Simulation summary

According to r2SCAN meta-GGA, LiAlSi2O6 (space group C2/c) has a formation energy of -3.03 eV atom⁻¹. In the lab, it shows a formation enthalpy of -3055 kJ/mol (α-spodumene).

At the rev-vdW-DF2 level, monoclinic FeSbSe (space group P2₁/c, #14) shows a formation energy of -0.30 eV atom⁻¹.

At the HSE06 hybrid DFT level, rhombohedral KLuO₂ (space group R-3m, #166) shows a formation energy of -2.82 eV atom⁻¹.

At the r2SCANh level, monoclinic SbAsSe₃ (space group P2₁/c, #14) shows a formation energy of -0.21 eV atom⁻¹.

At the HSE06 hybrid DFT level, cubic Y₃MoO₆ (space group Ia-3, #206) shows a formation energy of -3.17 eV atom⁻¹.

At the r2SCAN+rVV10 level, monoclinic Tc₃Tl₂S₂ (space group C2/m, #12) shows a formation energy of -0.05 eV atom⁻¹.

At the HSE06+D3 level, rhombohedral Sb₂SiTe₄ (space group R-3m, #166) shows a formation energy of -0.03 eV atom⁻¹.

At the r2SCAN meta-GGA level, hexagonal Ti₃RhC₂ (space group P6₃/mmc, #194) shows a formation energy of -0.90 eV atom⁻¹.

At the r2SCAN meta-GGA level, KLi4Pb8 (space group I4/mmm) shows a formation energy of -0.25 eV atom⁻¹.

According to HSE06 hybrid DFT, cubic Tl₆ZnCl₈ (space group Fm-3m, #225) has a formation energy of -1.10 eV atom⁻¹.

At the r2SCAN+rVV10 level, NaAc3Se4 (space group Pm-3m) shows a formation energy of -2.10 eV atom⁻¹.

At the r2SCAN meta-GGA level, orthorhombic CaAuIn₂ (space group Cmcm, #63) shows a formation energy of -0.64 eV atom⁻¹.

At the r2SCAN+rVV10 level, Bi2Sn3Te6 (space group R-3m) shows a formation energy of -0.28 eV atom⁻¹.

According to r2SCAN+U, orthorhombic gadolinium manganite has a formation energy of -2.98 eV atom⁻¹.

According to r2SCAN meta-GGA, hexagonal Ta₂Fe₃Ga (space group P6₃/mmc, #194) has a formation energy of -0.21 eV atom⁻¹.

At the r2SCAN meta-GGA level, cubic MgGa₅O₈ (space group F-43m, #216) shows a formation energy of -2.08 eV atom⁻¹.

According to optB86b-vdW, Sn5Te6 (space group R-3m) has a formation energy of -0.26 eV atom⁻¹.

According to r2SCAN+D4, HfGeTe4 (space group Cmc21) has a formation energy of -0.53 eV atom⁻¹.

According to r2SCAN meta-GGA, monoclinic Mg₇Pd₂Ga₂ (space group C2/m, #12) has a formation energy of -0.30 eV atom⁻¹.

At the r2SCAN meta-GGA level, PtAg4 (space group R-3m) shows a formation energy of -0.03 eV atom⁻¹.

At the HSE06 hybrid DFT level, orthorhombic Cu₂MgSiS₄ (space group Pmn2₁, #31) shows a formation energy of -0.86 eV atom⁻¹.

At the rev-vdW-DF2 level, tetragonal SrCuSF (space group P4/nmm, #129) shows a formation energy of -2.19 eV atom⁻¹.

According to r2SCAN meta-GGA, cubic Ti₃AlC (space group Pm-3m, #221) has a formation energy of -0.67 eV atom⁻¹.

At the r2SCAN+rVV10 level, monoclinic P₄S₅ (tetraphosphorus pentasulfide) (space group P2₁, #4) shows a formation energy of -0.19 eV atom⁻¹. When it is measured, the formation enthalpy is -72.8 kcal/mol (298 K).